DFT results

r2SCAN gives the (103) facet of Cu6 Fe2 S12 Si3 Zn1 (I-4) a surface energy of 0.58 J/m².
r2SCAN predicts that gallium aluminum nitride (GaAl2N3) (Cm) has an ε(0) of 8.7.